PBE predicts that CuBiTeSe (Pmc21) (remark: doubtful) has a DOS near E_F (about ±0.2 eV) of 0.092 states/eV per atom.
r²SCAN gives Zr2InS3 (P-3m1) a DOS near E_F (about ±0.2 eV) of 0.454 states/eV per atom.
PBE predicts that InGaSe2 (P4/mmm) has a DOS near E_F (about ±0.2 eV) of 0.424 states/eV per atom.
rev-vdW-DF2 predicts that HfPt2Se6 (P-3m1) has a DOS near E_F (about ±0.2 eV) of 0.124 states/eV per atom.
AM05 gives dicobalt silicide (Co2Si) (P63/mmc) (at 4 GPa) a DOS near E_F (about ±0.2 eV) of 0.890 states/eV per atom.
Measurements on Fe4N (Pm-3m) find an ordered moment of 2 μB (for Fe, face-centre site). PW91 gives tetrairon nitride (Fe4N) (Pm-3m) (spins ferromagnetic) a DOS near E_F (about ±0.2 eV) of 0.874 states/eV per atom, a near-E_F spin polarization of -66.89 % and a maximum site-projected spin moment of 2.958 Bohr magnetons.
WC predicts that TaW (R-3m) has a DOS near E_F (about ±0.2 eV) of 0.941 states/eV per atom and an average Fermi velocity of 5.609 10⁵ m/s.
PBEsol predicts that MgHg2PbO4 (Pmmm) (at 3 GPa) (remark: doubtful) has a DOS near E_F (about ±0.2 eV) of 0.116 states/eV per atom.
PBE predicts that WMo4As4P (Cm) has a DOS near E_F (about ±0.2 eV) of 0.446 states/eV per atom.
PBEsol gives Fe2Ni (Fm-3m) a DOS near E_F (about ±0.2 eV) of 1.150 states/eV per atom, an average Fermi velocity of 2.468 10⁵ m/s, a near-E_F spin polarization of -70.98 %, a C11 of 183.9 GPa, a C12 of 143.3 GPa and a C44 of -11.03 GPa.
PBE gives Hf2Au3In3 (Amm2) a DOS near E_F (about ±0.2 eV) of 0.496 states/eV per atom.
WC gives Ba2CaOsO6 (Fm-3m) (remark: not the ground state) a DOS near E_F (about ±0.2 eV) of 0.541 states/eV per atom, a near-E_F spin polarization of 54.77 % and a maximum site-projected spin moment of 0.886 Bohr magnetons.
PBE gives FePtNi6 (P4/mmm) a DOS near E_F (about ±0.2 eV) of 1.208 states/eV per atom, a near-E_F spin polarization of -62.98 % and a maximum site-projected spin moment of 2.821 Bohr magnetons.
PBE predicts that NbAl2 (P6422) (at 4.5 GPa) has a DOS near E_F (about ±0.2 eV) of 0.801 states/eV per atom.
PBEsol gives La2MnAlO6 (C2/m) a DOS near E_F (about ±0.2 eV) of 0.168 states/eV per atom, a near-E_F spin polarization of 99.98 % and a maximum site-projected spin moment of 3.513 Bohr magnetons.
PBEsol predicts that fluorite-type Al2Cu (Fm-3m) has a DOS near E_F (about ±0.2 eV) of 0.280 states/eV per atom and an average Fermi velocity of 11.46 10⁵ m/s.
PBE gives AgGaSi (F-43m) a DOS near E_F (about ±0.2 eV) of 0.295 states/eV per atom, an average Fermi velocity of 9.256 10⁵ m/s, a C11 of 82.53 GPa, a C12 of 63.63 GPa, a C44 of 0.11 GPa and a Voigt–Reuss–Hill shear modulus of 3.54 GPa.
optB88-vdW predicts that vanadyl molybdate (VMoO5) (I4mm) has a DOS near E_F (about ±0.2 eV) of 0.296 states/eV per atom.
PBE predicts that CsCl-type LiAg has a DOS near E_F (about ±0.2 eV) of 0.291 states/eV per atom.
PBE gives Mo2Ir (Fm-3m) (on the lattice of Mo2Co) a DOS near E_F (about ±0.2 eV) of 0.817 states/eV per atom and an average Fermi velocity of 4.427 10⁵ m/s.
LDA gives Ag3Sn (Pm-3m) a DOS near E_F (about ±0.2 eV) of 0.314 states/eV per atom and an average Fermi velocity of 11.26 10⁵ m/s.
LDA predicts that hcp Ir (P63/mmc) (at 15 GPa) has a DOS near E_F (about ±0.2 eV) of 1.063 states/eV per atom.
PBEsol gives VWO5 (Amm2) (on the lattice of SnWO5) a DOS near E_F (about ±0.2 eV) of 0.228 states/eV per atom, a near-E_F spin polarization of 84.59 % and a maximum site-projected spin moment of 0.792 Bohr magnetons.
WC gives NbNiCuAl (P4mm) a DOS near E_F (about ±0.2 eV) of 0.784 states/eV per atom and an average Fermi velocity of 4.367 10⁵ m/s.
MS2 predicts that CsCl-type AuZn has a DOS near E_F (about ±0.2 eV) of 0.230 states/eV per atom and an average Fermi velocity of 14.83 10⁵ m/s.
PBEsol predicts that WC-type niobium mononitride (+3% biaxial strain in the (0001) plane) has a DOS near E_F (about ±0.2 eV) of 0.145 states/eV per atom, a strain-induced change in total energy of 42.74 meV per atom and a mean biaxial stress (tension positive) of 20.56 GPa.
LDA gives Sc2YN3 (I4/mmm) (+1.6% biaxial strain in the (001) plane) a DOS near E_F (about ±0.2 eV) of 0.025 states/eV per atom.
r²SCAN gives FePt2Ni5 (P4/mmm) (+1.5% biaxial strain in the (001) plane) a DOS near E_F (about ±0.2 eV) of 0.920 states/eV per atom, a near-E_F spin polarization of -67.20 % and a maximum site-projected spin moment of 3.246 Bohr magnetons.
AM05 predicts that RhAgCuIn (Pmmm) has a DOS near E_F (about ±0.2 eV) of 0.233 states/eV per atom and an average Fermi velocity of 6.918 10⁵ m/s.
LDA gives HfMo4CN4 (Imm2) a DOS near E_F (about ±0.2 eV) of 0.513 states/eV per atom.
PBEsol predicts that Hf2TiN3 (Immm) (+1.5% biaxial strain in the (010) plane) has a DOS near E_F (about ±0.2 eV) of 0.376 states/eV per atom, a strain-induced change in total energy of 8.975 meV per atom and a mean biaxial stress (tension positive) of 8.836 GPa.
LAK gives Ta2Se5 (Cmmm) (at 1.5 GPa) (remark: doubtful: the average over energy may be far from the value at the Fermi level itself, and can even change the other way) a DOS near E_F (about ±0.2 eV) of 0.537 states/eV per atom.